interstitial F in loosely packed, low-density amorphous InGaZnO4 (5.24 g/cm³), site occupied as fluoride at defect charge -1, F lying 1.96 Å from one Ga and 2.38 and 2.54 Å from two In cations, electron chemical potential at the CBM, ½F2 reference state | HSE06 (relaxed in HSE06) (remark: a learned potential made the glass; not checked against measurements; one site in one model) | E^f (q = -1): -3.23 eV
CH2CCH adsorbed on Si-terminated NiSi2(111) | rev-vdW-DF2 (remark: this method missed its lab check) | formation energy w.r.t. CH4(g) + H2(g): 3.66 eV
Mo((CH3)3CN)2 adsorbed on Mo(321) | optB88-vdW//rev-vdW-DF2 (remark: the same calculation in rev-vdW-DF2 missed its lab check) | formation energy relative to Mo(s), CH4(g), NH3(g) and H2(g): 1.92 eV
an interstitial N2 molecule in amorphous In-Zn oxide (In:Zn = 1:2), mean over sites beside voids, Fermi level at the conduction band minimum, against N2 gas | HISS (remark: a learned potential made the glass; not checked against measurements; without dispersion) | E^f (q = 0): 1.53 eV
AlFI3 on the Al/Rh-terminated (110) surface of RhAl | rev-vdW-DF2 (remark: this method missed its lab check; an adsorbate has partly split; some starts fell apart, so it may be short-lived) | formation energy relative to Al(s), HF(g), HI(g) and H2(g): -7.74 eV
cyclo[CH(Si)CHCHCHCH] adsorbed on the Ni-terminated (100) surface of δ-Ni2Si (lattice axes b < a < c) | RPBE//rev-vdW-DF2 (remark: the same calculation in rev-vdW-DF2 missed its lab check) | formation energy referenced to gas-phase SiH4, CH4 and H2: 5.39 eV
RuO(Me-amd)/Ru(10-11), Me-amd: N,N'-dimethylacetamidinate | r2SCAN+rVV10//rev-vdW-DF2 (remark: the same calculation in rev-vdW-DF2 missed its lab check) | energy of formation from Ru(s), CH4(g), NH3(g), H2O(g) and H2(g): 2.71 eV
CH3N(CH)CH3 on the Al/Ni-terminated (110) surface of NiAl | r2SCAN+rVV10//rev-vdW-DF2 (remark: the same calculation in rev-vdW-DF2 missed its lab check) | formation energy referenced to gas-phase CH4, NH3 and H2: 3.21 eV
Ta(NH2)I3 on N-terminated ε-TaN(10-11) | optB88-vdW//rev-vdW-DF2 (remark: the same calculation in rev-vdW-DF2 missed its lab check; some starts fell apart, so it may be short-lived) | formation energy relative to Ta(s), HI(g), NH3(g) and H2(g): -7.86 eV
interstitial Cl in amorphous In-Zn-O with an In/Zn atomic ratio of 1/3, at a site where it rests at charge -1 as a chloride ion, with Cl bonded to Zn at 2.26 Å, Zn at 2.62 Å, Zn at 2.79 Å, In at 2.83 Å, Fermi level at the conduction band minimum, against ½Cl2 | HSE06 (relaxed in HSE06) (remark: a learned potential made the glass; not checked against measurements; one site in one model; includes a lasting rearrangement of the glass) | E^f (q = -1): -0.08 eV
CH3CCHC(CH3)O adsorbed on Al/Co-terminated CoAl(110) | optB88-vdW//rev-vdW-DF2 (remark: the same calculation in rev-vdW-DF2 missed its lab check) | formation energy referenced to gas-phase CH4, H2O and H2: 3.96 eV
an O vacancy near the interface of amorphous Al2O3 on amorphous In3GaZn2O8, 1.4 Å into the amorphous In3GaZn2O8 from interface 2, at a site bonded to 1 Ga + 2 In + 1 Zn, Fermi level at the VBM of amorphous In3GaZn2O8, against O2 molecules | r²SCAN (remark: one site in one model; not converged with the cell's size; a lower structure may be missing; not checked against measurements) | defect formation energy E_f for q = +2: 1.45 eV
N on O's site in amorphous Ga-Zn oxide (Ga:Zn = 1:5), at an O site originally bonded to Zn at 1.93 Å, Zn at 1.95 Å, Zn at 1.95 Å, Zn at 2.02 Å, Fermi level at the conduction band minimum, against ½N2 and ½O2 | HSE (remark: a learned potential made the glass; not checked against measurements, and a related check on crystals missed; a single hole may be bound too weakly; one site in one model) | E^f (q = 0): 4.74 eV
interstitial O2 in a-InGaZnO with In:Ga:Zn = 3:1:1, average over void-adjacent sites, E_F = E_C, referenced to gas-phase O2 | HSE (remark: a learned potential made the glass; not checked against measurements, and a related check on crystals missed; without dispersion) | E^f (q = 0): 0.96 eV | E^f (q = -1): 0.64 eV | E^f (q = -2): 0.58 eV
SiH3/Ni(111) | r2SCAN+rVV10//rev-vdW-DF2 (remark: the same calculation in rev-vdW-DF2 missed its lab check) | formation energy w.r.t. SiH4(g) + H2(g): -1.86 eV
amorphous indium gallium oxide (2:1 In:Ga) with one O replaced by N, O site, pre-defect bonds 1.87/1.89 Å to Ga and 2.41/2.47 Å to In, E_F = E_C, vs. ½N2 and ½O2 | HISS (remark: a learned potential made the glass; not checked against measurements, and a related check on crystals missed; one site in one model) | E^f (q = +1): 6.42 eV | E^f (q = -1): 2.77 eV